Simulation summary

BaIrIn2 (Cmcm)
functional: r2SCAN
formation energy: -0.50 eV per atom

TlPbDyCl6 (P-31c)
functional: r²SCAN+rVV10
formation energy: -1.93 eV per atom

Sr2Cu4Al5 (Fmmm)
functional: r2SCAN
formation energy: -0.24 eV per atom

LaCu6Au6 (Immm)
functional: r2SCAN
formation energy: -0.26 eV per atom

K2(OH)Br (P21/m)
functional: r2SCAN
formation energy: -1.66 eV per atom

BaZrTe3 (Pnma)
functional: r²SCAN+rVV10
formation energy: -1.48 eV per atom

K3WO3F3 (R3)
functional: r2SCAN
formation energy: -2.76 eV per atom

CaPdP (I41md)
functional: r2SCAN
formation energy: -1.13 eV per atom

NaClF6 (C2/m)
functional: r2SCAN
formation energy: -1.19 eV per atom

La2Ni2Zn (Cmmm)
functional: r2SCAN
formation energy: -0.31 eV per atom

Ni4Pt2Ga (P1)
functional: r2SCAN
formation energy: -0.19 eV per atom

Rb2NaPuOF5 (I4mm)
functional: r2SCAN
formation energy: -3.25 eV per atom

KLu5S8 (C2/m)
functional: r²SCAN+rVV10
formation energy: -2.26 eV per atom

Ba2AgZn3Al4 (P-4m2)
functional: r2SCAN
formation energy: -0.24 eV per atom

SrInNbO5 (C2/c)
functional: r2SCAN
formation energy: -2.66 eV per atom

V2Mn3Ga3 (Immm)
functional: r2SCAN
formation energy: -0.27 eV per atom